Calculated properties

* fluorinated monoclinic HfO2(-111) surface at a F coverage of 18.3 nm⁻², etch step *HfF4 + *O + HF(g) + HF(g) → *HfF4-F + *O-H + HF(g) (HF splitting its H-F bond over HfF4 and O, with a second HF as the proton's relay), reactant-state bonds at one Hf centre: r(Hf–O) = 1.96/1.98/2.22 Å, r(Hf–F) = 2.01/2.05/2.14/2.34 Å, cell area = 1.31 nm²: transition-state theory on rev-vdW-DF2//r²SCAN+rVV10 (remark: not checked against measurements; the products lie above the transition state; the surface is metastable, as it has a lower form) log10 of the rate constant (s⁻¹) from the adsorbed state at 25 °C -8.9, log10 of the rate constant (s⁻¹) from the adsorbed state at 250 °C 0.1, log10 of the rate constant (s⁻¹) from the adsorbed state at 600 °C 5.0
* Pca2_1 ZrO2:(Al,Ga) with 6.25% Al and 6.25% Ga on the cation sublattice and 3.12% charge-compensating V_O on the O sublattice, stress-free, single Zr28Al2Ga2O62 special quasirandom structure, lowest-barrier path found without constraints for polarization reversal in 32 formula units: r2SCAN meta-GGA (remark: not checked against measurements; the polar phase is strongly distorted; the saddle is unconfirmed) ferroelectric switching energy barrier 66.0 meV per formula unit